crystal  symmetry  experiment  theory  theoretical minimum direct band gap [eV]
YCsTe3O8  R-3  -  rev-vdW-DF2  3.38
chalcopyrite InAgS2  -  band gap = 1.9 eV (chalcopyrite, 298 K, low-temperature form)  PBE+D3  0.37